Simulation summary

Mg5Sc3 in Cmmm, #65, zirconium atom occupying a scandium lattice site (14-fold site), 1 out of 12 by DFT (PBEsol) → density of states within about 0.4 eV of the Fermi level 0.869 states/eV per atom
SrPtGa in P63/mmc, Cd substituting for Ga, 1 in 8 by hybrid DFT (HSE06) → density of states within about 0.4 eV of the Fermi level 0.468 states/eV per atom
ZrAuGaSn in Pmmm, neutral Au vacancy, 32-atom cell by DFT (r2SCAN) → density of states within about 0.4 eV of the Fermi level 0.416 states/eV per atom
Ca2Zn7In in C222, Cd substituting for Zn (site 3 of 5), 1 in 21 by hybrid DFT (HSE06) → density of states within about 0.4 eV of the Fermi level 0.358 states/eV per atom
HfZr2TiTe8 in P2/m by r2SCAN+SOC → density of states within about 0.4 eV of the Fermi level 0.320 states/eV per atom
rock salt hafnium monocarbide in Fm-3m, #225, rhenium atom occupying a hafnium lattice site, 1 out of 16 by r2SCAN+SOC → density of states within about 0.4 eV of the Fermi level 0.252 states/eV per atom
Zn3GaO4 in I-42m, #121, neutral gallium vacancy, supercell of 32 atoms by r2SCAN+D4 → density of states within about 0.4 eV of the Fermi level 0.047 states/eV per atom
Ge2Si5C5 in P3m1, Sn substituting for Si (site 3 of 5), 1 in 20 by DFT (r2SCAN) → density of states within about 0.4 eV of the Fermi level 0.108 states/eV per atom
Pt5Se8Te2 in P-3m1, #164, bromine atom occupying a selenium lattice site (site 3 of 4), 1 out of 24 by BEEF-vdW → density of states within about 0.4 eV of the Fermi level 0.289 states/eV per atom
Hf2ZrPd9 in P4/mmm, #123 by hybrid DFT (HSE06) (remark: doubtful: the average over energy may be far from the value at the Fermi level itself, and can even change the other way) → density of states within about 0.4 eV of the Fermi level 0.347 states/eV per atom
Sr5Ag3 in Fmmm, neutral Sr interstitial, 32-atom cell by HSEsol → density of states within about 0.4 eV of the Fermi level 0.615 states/eV per atom
TiMoSi in Pnma, #62, rhenium atom occupying a molybdenum lattice site, 1 out of 8 by hybrid DFT (HSE06) → density of states within about 0.4 eV of the Fermi level 0.384 states/eV per atom